{"compound": "trigonal Hf3NbFe8", "space_group": "#156", "system": "[0001] axis strained uniaxially by -0.8%", "method": "PBE", "mean transverse strain ε_trans [%]": 0.219}
{"compound": "orthorhombic Ba4Ti3O10", "space_group": "#64", "system": "P = 3 GPa", "method": "r2SCAN", "atomic volume [A^3/atom]": 13.6}